According to r2SCAN+D3(BJ), trigonal Ga6Al2TeSe7 (P3m1) has a lattice constant a of 3.792 Å, a lattice constant c of 32.48 Å, a density of 4.733 g/cm³, a mean distance to the nearest neighbour of 2.462 Å, a shortest distance from Al to its first shell of neighbours of 2.450 Å and a longest distance from Al to its first shell of neighbours of 2.482 Å.